Calculated properties

According to PBE, an ultrathin sheet of CdSn3O4 has a lattice constant a of 4.249 Å, a lattice constant b of 7.425 Å and a height between the outermost atoms of 2.299 Å. At the PBE level, a selenium atom occupying a nitrogen lattice site (Se_N) (site 4 of 6) in ordered In0.5Al0.5N [P3m1] (sublattice concentration 1/18) shows a lattice constant a of 3.372 Å, a lattice constant c of 16.82 Å, a mean distance from the doped site to its 4 nearest neighbours of 2.582 Å and a change in volume per atom of 4.087 %. In the lab, TaS2 (trigonal) shows a density of 7.1 g/cm³ (powder, pyknometric). According to PBE+D3(BJ), TaS2 [R-3m] has a lattice constant a of 3.330 Å, a lattice constant c of 17.81 Å, a density of 7.141 g/cm³, a mean distance to the nearest neighbour of 2.467 Å and a mean spacing of the layers of 5.936 Å. At the r2SCAN level, In5AlN6 [P3m1] shows a lattice constant a of 3.473 Å and a lattice constant c of 16.95 Å. At the PBE level, CsInMoWO8 [P3m1] shows a lattice constant a of 5.945 Å and a lattice constant c of 8.456 Å. According to PBEsol, Zr substituting for Hf (site 2 of 2) in Hf4TiN5 [I4/mmm] (1 in 20) has a lattice constant a of 3.152 Å, a lattice constant c of 22.30 Å, a mean distance from the doped site to its 6 nearest neighbours of 2.250 Å and a change in volume per atom of 0.148 %. At the PBE level, PbGeSi14 [P-42m] shows a lattice constant a of 5.584 Å and a lattice constant c of 11.13 Å. At the r2SCAN level, O substituting for N (site 3 of 4) in ScIn5N6 [R3] (1 in 12) shows a lattice constant a of 6.145 Å, a lattice constant c of 17.17 Å, a mean distance from the doped site to its 4 nearest neighbours of 2.215 Å and a change in volume per atom of 0.991 %.